Calculations on Sn₃Ba₄TeS₁₂ [#6] with HSE06 (remark: doubtful: it includes the strain energy of another functional's geometry) yield an energy of mixing from BaTeS3 and BaSnS3 in the Pnma structure of 26.98 meV/atom.